MS-PBEl run on marcasite-type N2Ru, Li-for-Ru substitution, 1/8 substitution (remark: doubtful: it includes the strain energy of another functional's geometry) finished: ΔE_sub = -0.86 eV
GGA-PBEsol run on Fe2NbV [P4/mmm, tetragonal], Ta-for-vanadium substitution, 1/8 substitution (remark: doubtful: it relaxed to a cell whose proportions differ from the given one's by over 8%) finished: ΔE_sub = 0.47 eV
GGA-PBEsol run on BaNbRhO6 [P312], (11-20) surface, 7.9 Å film finished: CBM depth below vacuum = 5.67 eV
r2SCAN+D3(BJ) run on At4MgSn [C2/m, monoclinic] finished: volume = 40.9 Å³ per atom
GGA-PBEsol run on MnS3Zr [P2_1/m, monoclinic], (001) slab, t_film = 14.4 Å finished: density of electronic states g(E) within roughly 0.2 eV on either side of the Fermi level = 0.186 states/eV per atom, near-E_F spin polarization = 29.07 %, highest spin magnetic moment among all atomic sites = 4.067 Bohr magnetons
MACE-MPA-0 (machine-learned potential) run on CdSe [Pmmn, orthorhombic] finished: enthalpy of formation = -0.57 eV atom⁻¹ [experimental value: CdSe (hexagonal, P63mc): formation enthalpy -0.7504 eV/atom (298 K)]
r2SCAN+SOC run on Ca3Pd2Au [Cmmm] finished: density of electronic states g(E) within roughly 0.4 eV on either side of the Fermi level = 0.344 states/eV per atom
GGA-PBEsol run on LaRhAgGa2 [P4/nmm] finished: density of electronic states g(E) within roughly 0.2 eV on either side of the Fermi level = 0.567 states/eV per atom
MACE-MPA-0+D3(BJ) (machine-learned potential) run on I6Mn2Pb [C2/m, monoclinic], neutral Pb-on-I antisite defect (next to 1 Mn and 2 Pb), pure-element reservoirs, 36-atom supercell finished: E_f = 2.85 eV
GGA-PBEsol run on GaSn2Y6 [P-62m, hexagonal], (10-10) slab, t_film = 7.1 Å finished: work function = 3.16 eV
v2-sregTM run on RuScTa2 [Immm, orthorhombic] finished: density of electronic states g(E) within roughly 0.2 eV on either side of the Fermi level = 0.765 states/eV per atom, average Fermi velocity = 3.779 10⁵ m/s
r2SCAN+SOC run on O3Ti2 [Immm, orthorhombic], Zr-for-Ti substitution, 25% Zr-doped finished: density of electronic states g(E) within roughly 0.4 eV on either side of the Fermi level = 0.536 states/eV per atom
HSEsol run on TiAl3-type Pd3In [I4/mmm] finished: density of electronic states g(E) within roughly 0.4 eV on either side of the Fermi level = 0.280 states/eV per atom
mTASK run on Br3Cs2F2I [I4mm, tetragonal] (remark: doubtful) finished: harmonic average of the effective mass of holes over crystal directions = 2.526 mₑ
GGA-PBEsol run on CMn2Zn, thin film exposing the (11-20) face, with a thickness of about 8 Å, orientation given in the ordered crystal's own axes finished: density of electronic states g(E) within roughly 0.2 eV on either side of the Fermi level = 0.667 states/eV per atom, near-E_F spin polarization = -2.94 %, highest spin magnetic moment among all atomic sites = 2.410 Bohr magnetons
r²SCAN run on TiPt8 [I4/mmm], Au substituting for Pt (next to 11 Pt and 1 Ti), 4.17% Au finished: cell parameter a = 8.370 Å, cell parameter along the c axis = 3.915 Å, average distance from the impurity site to the 12 nearest atoms = 2.812 Å, relative change in mean atomic volume = 0.531 %
HSE run on BiC3Ti4 [P6_3/mmc, hexagonal] finished: density of electronic states g(E) within roughly 0.4 eV on either side of the Fermi level = 0.379 states/eV per atom
GAM run on F4O2Rb2Te [I4/m, tetragonal] finished: computed width of the largest electronic gap close to E_F = 3.213 eV, computed HOMO-LUMO energy gap ΔE_HL = 3.213 eV
HSE run on K2S2O5 [P21/m], N substituting for O (site 1 of 3), 1 in 20 finished: cell parameter a = 7.058 Å, b-axis lattice constant = 6.174 Å, cell parameter along the c axis = 7.735 Å, mean distance between the dopant and the closest atom = 1.456 Å, relative change in mean atomic volume = 0.976 %
GGA-PBEsol run on ScPt2In, (110) film, about 7 Å thick, with Cd for the outermost In (remark: doubtful) finished: work function = 4.54 eV
r²SCAN run on L10 FeNi [P4/mmm, tetragonal], (110) slab, t_film = 7.0 Å finished: work function = 4.63 eV
GGA-PBEsol run on PtSi4Ti3 [Pm, monoclinic], W-for-Ti substitution (site 3 of 3), 1/12 substitution finished: density of electronic states g(E) within roughly 0.4 eV on either side of the Fermi level = 0.608 states/eV per atom
r²SCAN run on TiGe3O8 [P2/m], neutral Ti vacancy, 48-atom cell, from the pure elements finished: E_f = 16.05 eV
GGA-PBEsol run on Ti3Nb2Al2C3 [R3m], neutral C vacancy (site 2 of 3), 40-atom cell finished: density of electronic states g(E) within roughly 0.4 eV on either side of the Fermi level = 0.418 states/eV per atom
MS-B86bl run on Rh5Cu2 [Immm] finished: density of electronic states g(E) within roughly 0.4 eV on either side of the Fermi level = 1.220 states/eV per atom
r²SCAN run on Fe7Ga3 [C2/m, monoclinic] finished: cell parameter a = 13.22 Å, b-axis lattice constant = 3.665 Å, cell parameter along the c axis = 5.194 Å, theoretical density = 8.098 g/cm^3, average nearest-neighbor distance = 2.547 Å, β (conventional cell) = 102.0 degrees
HSE run on CaHfZrIr2 [I-4m2] finished: density of electronic states g(E) within roughly 0.4 eV on either side of the Fermi level = 0.504 states/eV per atom
GGA-PBEsol run on CdPb4STe4 [R-3m, rhombohedral], (11-20) slab, t_film = 4.4 Å finished: ionization energy = 4.90 eV
WC run on AlCo4W [P-3m1, trigonal], (10-10) slab, t_film = 4.0 Å finished: density of electronic states g(E) within roughly 0.2 eV on either side of the Fermi level = 1.454 states/eV per atom, near-E_F spin polarization = -43.08 %, highest spin magnetic moment among all atomic sites = 1.525 Bohr magnetons
BEEF-vdW run on Pb5STe4 [C2/m], (010) surface, 6.7 Å film (remark: doubtful: the gap is so narrow that the bands may be crossed or inverted) finished: computed direct band gap = 0.240 eV
r2SCAN+SOC run on B2 RhAl [Pm-3m], Re substituting for Rh, 1 in 16 finished: density of electronic states g(E) within roughly 0.4 eV on either side of the Fermi level = 0.207 states/eV per atom
r2SCAN+rVV10 run on O2Ti5 [C2/c, monoclinic] (remark: doubtful: it includes the strain energy of another functional's geometry) finished: enthalpy of formation = -1.76 eV atom⁻¹